Calculated properties

At the PBEsol (partly with r2SCAN force constants) + T-matrix and Boltzmann transport level, a Sn_As center in cubic aluminium arsenide (charge -1, no free-carrier scattering) (remark: the same calculation in r2SCAN missed its lab check on dopants that give free carriers; the defect's scattering is probably a little low) shows a threshold defect concentration (lowering the lattice thermal conductivity at 300 K by 10%) of 6.5e+18 cm⁻³ and a threshold defect concentration (lowering the lattice thermal conductivity at 300 K by 50%) of 1.1e+20 cm⁻³. At the r2SCAN meta-GGA level, an isolated Co atom dissolved in borosilicate glass (B/Si = 4/15) (charge +2, mean over cells' lowest sites) (remark: this method missed its lab check; the glass is a bond-switching model) shows a distance from Co to its nearest atom of 2.04 Å. According to HSE06 on r2SCAN geometries, a Zn atom (neighbours O at 1.92, 2.07, 2.12 and 2.18 Å; H at 1.97 Å; nearest metal Ga at 3.19 Å; 1.97 Å from the defect) at interstitial H (charge 0; as H on metal; nearest metals Zn at 2.0 Å, Ga at 2.5 Å, Zn at 2.6 Å, Ga at 2.8 Å and Ga at 3.2 Å) in amorphous InGaZnO4 (remark: a learned potential made the glass; the structure isn't a minimum in HSE06; this form is never the stable one in HSE06) has a net s spin on the atom (in its PAW sphere) of -0.002 electrons, a net p spin on the atom (in its PAW sphere) of 0.002 electrons and a net d spin on the atom (in its PAW sphere) of 0.018 electrons. According to r2SCAN+rVV10, a single Al adatom on monolayer MoS2 under 1.5% of biaxial tension (remark: this method missed its lab check on metal adatoms; may depend on the cell and k-mesh) has an adsorption energy from the free atom (negative if bound) of -1.762 eV. At the PBE0-D3(BJ)//ωB97X-D3(BJ) level, the gas-phase dissociation HfCl3(OtBu) → HfCl3 + OtBu (remark: not checked against measurements) shows a bond dissociation energy at 0 K of 5.37 eV. According to r2SCAN+rVV10, the reaction SiH2* → SiH* + H* (decomposition of an adsorbed fragment; the group's H moves to a surface Si atom that is bonded to its site) bridging neighbouring atoms of two dimers in one row (Ge and Ge) on Si(001)-(2×1) with no spectator adsorbates around the reaction site (2.36 nm² cell) (remark: this method missed its lab check on barriers; a state with two lone dangling bonds may have a lower, spin-polarized form) has an activation barrier of 1.02 eV and a reverse barrier of 0.92 eV. According to r2SCAN ΔSCF, a vacancy of O next to interstitial H in monoclinic ZrO2 in P21/c (charge -1, on the O site with 4 Zr at 2.15 to 2.27 Å, atom: Zr with 1 H at 1.99 Å and 6 O at 2.09 to 2.29 Å, 2.0 Å from the defect) (remark: such values missed their lab check, which had only other elements) has a core-level Zr 3d binding-energy shift (relative to the perfect crystal) of -1.54 eV, an initial-state part of the Zr 3d shift (relative to the perfect crystal) of -0.77 eV and a final-state (screening) part of the Zr 3d shift (relative to the perfect crystal) of -0.77 eV. According to HSE06 (partly with r2SCAN force constants) + T-matrix and Boltzmann transport, a vacancy on Ga's site in β-Ga2O3 in C2/m (tetrahedral Ga site, charge -3, no free-carrier scattering, 1e20 defects/cm³) (remark: the same calculation in r2SCAN missed its lab check on dopants that give free carriers; the defect's scattering is probably a little low; the change in the bonds probably reaches beyond the atoms calculated; the longest shear waves are probably too slow; a lower structure may have been missed; this charge state may not be the stable one) has a mean phonon-defect scattering rate (1 THz) of 1.8 ns⁻¹. According to DFT (PBEsol), In on Si's site in MnP-type NiSi in Pnma (remark: not checked against measurements) has a relaxation volume of 8.9 Å³, a slope of the formation energy with tensile biaxial strain in the (001) plane of -102 meV/% and a slope of the formation energy with tensile strain under uniaxial stress along [100] of -47 meV/%. At the r2SCAN+rVV10 level, polar orthorhombic (Pca21) ZrO2 with Y on 6.25% of the cation sites, Si on 3.12% of the cation sites and compensating vacancies on 1.56% of the O sites (stress-free, one quasi-random Zr29Y2SiO63 cell) shows a density of 5.867 g/cm³ and an effective polar phonon frequency of 288 cm-1. According to ωB97X-D3(BJ), the reactant complex of the gas-phase protolysis Rh(Me-amd)(CO)2 + HCl → RhCl(CO)2 + HMe-amd (singlet; HMe-amd: N,N'-dimethylacetamidine, Me-amd: N,N'-dimethylacetamidinate) has a Rh-N distance (bond that the reaction breaks) of 2.07 Å, a Rh-N Mayer bond order (bond that the reaction breaks) of 0.84, a H-Cl distance (bond that the reaction breaks) of 1.33 Å, a H-Cl Mayer bond order (bond that the reaction breaks) of 0.89, a Rh-Cl distance (bond that the reaction forms) of 3.91 Å and a Rh-Cl Mayer bond order (bond that the reaction forms) of 0.04. At the a mean-field microkinetic model on rev-vdW-DF2 (worse than guessing on published processes) level, thermal ALD of Mo on Mo(321) from MoH2Cp2, then O3, then H2 (doses: 10 Pa for 2 s then 100 Pa for 10 s then 100 Pa for 10 s, with 5 s purges) (remark: this model missed its lab check; every site acts as a step edge in the model; the precursor already loosens a ligand as it lands; the model has no sink for the precursor's carbon, so any that stays limits growth; saturation is unsure, as dense layers rebuild the surface; by-products leave only because the model's crowding weakens their binding; self-limited growth) shows a net Mo growth per cycle (300 °C) of 2.0 atoms/nm² and a net Mo growth per cycle (400 °C) of 1.8 atoms/nm². At the HSE06 hybrid DFT level, a Co_Si center in beta-carborundum shows a distance from the Co atom to its nearest neighbour, C (charge +1) of 1.87 Å, a displacement of the Co atom from the lattice site (charge +1) of 0.01 Å, a distance from the Co atom to its nearest neighbour, C (charge 0) of 1.92 Å, a displacement of the Co atom from the lattice site (charge 0) of 0.03 Å, a distance from the Co atom to its nearest neighbour, C (charge -1) of 1.99 Å and a displacement of the Co atom from the lattice site (charge -1) of 0.00 Å. At the transition-state theory on optB88-vdW//r2SCAN+rVV10 level, bis(ethylcyclopentadienyl)ruthenium adsorbed on a full inhibitor layer of butyltrihydroxysilane (bound by Si(nBu)(OH)3 + NH2* → SiC4H11O3* + NH3; 3.4 per nm²), less one molecule per cell, on NH2/NH-terminated amorphous Si3N4 (4.3 NH2/nm², 4.3 NH/nm²) (1.16 nm² cell) (remark: not checked against measurements; one patch of a glass that a learned potential made; the reference layer relaxed to a lower form; the slab has a lower form; with estimated vibrations) shows a Arrhenius activation energy of molecular desorption (250 °C) of 1.52 eV, a log10 of the rate constant of molecular desorption in s⁻¹ (150 °C) of 0.2, a log10 of the rate constant of molecular desorption in s⁻¹ (250 °C) of 3.6 and a log10 of the rate constant of molecular desorption in s⁻¹ (350 °C) of 6.0. According to r2SCAN+rVV10, Rh_4 cluster on the bare (0001) surface of θ-TaN with Ta as the outermost layer (unreacted with the surface) (remark: this method missed its lab check; a larger cell may hold a lower, longer shape; the slab's magnetism may be an artefact) has an energy of the heaped or upright form less the flat-lying form of 3.92 eV. At the RPBE level, an adatom of aluminum on Al3Sc(111) (AuCu3 structure type) with both Al and Sc in the top layer (ideal cut) (remark: the same calculation in r2SCAN missed its lab check on pure metals' adatoms) shows a migration barrier of 0.75 eV and an activation energy of diffusion, formation plus migration (stoichiometric crystal at 300 °C) of 1.06 eV. At the LAK ΔSCF on r2SCAN geometries level, an O atom (neighbours Zn at 2.10 Å (which has 4 O), In at 2.13 Å (5 O), In at 2.15 Å (6 O), In at 2.21 Å (6 O)) in amorphous indium-zinc oxide (2:1 In:Zn) (defect-free, quenched sample 2) (remark: not checked against measurements; a learned potential made the glass) shows a core-level O 1s binding-energy shift (relative to its element's mean in the defect-free film) of 0.22 eV. At the HSE06 on r2SCAN+rVV10 geometries level, wurtzite ZnO with 8.33% Be on the cation sublattice (stress-free, one quasi-random Zn44Be4O48 cell, uniform polarization reversal through the layered hexagonal structure) (remark: not checked against measurements) shows a switching barrier of 154.3 meV per formula unit. At the r2SCAN meta-GGA level, the jump of one solute In atom into a neighboring Cu vacancy in Cu in Fm-3m (2.53 Å jump with fractional vector 0, 0.5, 0.5) (remark: not checked against measurements) shows an energy barrier of 0.39 eV. At the PBEsol + Boltzmann transport with a constant mean free path level, Cd4 Pt2 Sr1 in P42/mnm, #136 (r2SCAN structure) (remark: the same calculation in r2SCAN missed its lab check) shows an apparent carrier density from the size of the mean Hall coefficient at 295 K of 22.3 ×10²² cm⁻³ and a Hall mobility at 295 K per nm of mean free path of 0.188 cm²/(V s). According to r2SCAN+rVV10//rev-vdW-DF2, the reaction Ir(Me-amd)(CO)2(g) → Ir(s) + 11/4 C(s) + CO2(g) + N2(g) + 9/4 CH4(g) (Me-amd: N,N'-dimethylacetamidinate) (remark: this method missed its lab check, putting depositions too far uphill) has an electronic reaction energy of -2.84 eV, a reaction free energy with each gas at 1 bar (200 °C) of -4.79 eV, a reaction free energy with each gas at 1 bar (300 °C) of -5.15 eV and a reaction free energy with each gas at 1 bar (400 °C) of -5.50 eV. At the optB88-vdW//rev-vdW-DF2 level, loss of a C atom from COH* to the Ir(211) surface, leaving OH* + C* (remark: not checked against measurements) shows a reaction energy (each species adsorbed separately) of -0.08 eV. According to transition-state theory on optB88-vdW//r2SCAN+rVV10, the reaction [C6H6N]* + MoCl5 → Cl* + [C6H6N]MoCl4 at a full inhibitor layer of aniline (bound by aniline + OH* → C6H6N* + H2O; 3.9 per nm²), less one molecule per cell, on amorphous Ta2O5 with 4.7×10¹⁴ OH/cm² (1.27 nm² cell, gas at 10 Pa) (remark: not checked against measurements; an unconfirmed saddle; in the adsorbed product the ligand only bridges to the surface; one patch of a glass that a learned potential made; the slab has a lower form; with estimated vibrations) has a log10 of the reverse rate constant in s⁻¹ (400 °C) of 11.9. According to DFT-LDA, Bi-doped, O-deficient tetragonal ZrO2 (P42/nmc) with Bi on 12.5% of cation sites and compensating vacancies on 3.12% of O sites (stress-free, one quasi-random Zr28Bi4O62 cell) (remark: not checked against measurements) has a theoretical band gap (counting any defect levels) of 3.16 eV. At the harmonic transition-state theory on r2SCAN+rVV10//rev-vdW-DF2 level, the reaction NbH3(Cp)* → NbH2(Cp)* + H* on Si-terminated NbSi2(10-12) (remark: the same calculation in rev-vdW-DF2 missed its lab check on barriers; the surface itself rearranges) shows a log10 of the forward rate constant in s⁻¹ (200 °C) of 10.1, a log10 of the forward rate constant in s⁻¹ (300 °C) of 10.7, a log10 of the forward rate constant in s⁻¹ (400 °C) of 11.1 and a log10 of the backward rate constant in s⁻¹ (300 °C, per site at unit coverages) of 4.9. According to DFT (PBEsol), monoclinic (P21/c) HfO2 with uncompensated vacancies on 3.12% of the O sites (clamped to the polar phase's (001) plane at +2% biaxial strain, in its own lowest orientation, Hf32O62 cell) (remark: not checked against measurements) has a shortest edge of the pseudocubic cell of 5.108 Å, a middle edge of the pseudocubic cell of 5.115 Å and a longest edge of the pseudocubic cell of 5.332 Å. According to rev-vdW-DF2, Al(CH2CHCH2)(CH3) adsorbed on the Al/Co termination of CoAl(110) has a shortest bond from adsorbate Al to surface Co of 2.27 Å, a shortest bond from adsorbate Al to surface Al of 2.80 Å, a shortest bond from adsorbate C to surface Co of 2.06 Å, a longest Al-C bond length within the adsorbate of 2.46 Å and a longest C-C bond length within the adsorbate of 1.49 Å. According to DD-PBE0 on HSE06 geometries, the Zn_Si-In_Si complex in diamond cubic elemental silicon (charge 0, spin 1/2, about Cs symmetry) (remark: the cell is far too small for this state) has a net spin on all the In atoms of 0.02 electrons, a net spin on all the Si atoms of 0.91 electrons and a net spin on all the Zn atoms of 0.07 electrons. At the harmonic transition-state theory on optB88-vdW//rev-vdW-DF2 level, the loss of one H atom from adsorbed Si2H6 to the Ru(0001) surface, leaving SiH3SiH2* and H*, at an oxygen precoverage of 5.9 atoms per nm² (1.02 nm² cell) (remark: the same calculation in rev-vdW-DF2 missed its lab check on clean surfaces' barriers) shows a log10 of the reaction probability per collision from the gas (300 °C, if the layer doesn't block it) of 0.0. According to PBEsol + transition-state theory with r2SCAN vibrations, Hf2Si in I4/mcm (0.2 at.% excess Hf) (remark: the same calculation in r2SCAN missed its lab check on diffusion in compounds; a lower path may exist) has a Arrhenius activation energy at 300 °C of the net-transport (not tracer) diffusivity of Hf (along c) of 2.43 eV, a log10 of the net-transport (not tracer) diffusivity of Hf in cm²/s at 100 °C (along c) of -36.4, a log10 of the net-transport (not tracer) diffusivity of Hf in cm²/s at 300 °C (along c) of -24.9 and a log10 of the net-transport (not tracer) diffusivity of Hf in cm²/s at 400 °C (along c) of -21.7. According to r2SCAN+rVV10, a C atom (bonded to 3 H and Si; one of 3 alike) of intact adsorbed SiMe3Cl on pristine Co(0001) (coverage 1.19 per nm²) (remark: at best metastable, as a reacted form is lower) has a shortest bond length C-H of 1.09 Å, a longest bond length C-H of 1.10 Å, a bond length C-Si of 1.85 Å and a height above the adsorbate-free surface's top heavy atom of 3.6 Å. At the scalar-relativistic Hartree-Fock level, an isolated pair of neutral Cu and Rh atoms (lowest electronic state found, head-on collision, by centre-of-mass energy) (remark: not checked against measurements) shows a distance of closest approach (at 1 eV) of 2.073 Å, a distance of closest approach (at 3 eV) of 1.872 Å, a distance of closest approach (at 10 eV) of 1.601 Å, a distance of closest approach (at 30 eV) of 1.331 Å, a distance of closest approach (at 100 eV) of 1.057 Å and a distance of closest approach (at 300 eV) of 0.823 Å.